Formula & Case & Method & Shortest bond from adsorbate C to surface Mo [Å] \\
\hline
CO adsorbed on bare Mo(110) & coverage 0.89 per nm², intact & RPBE & 2.01 \\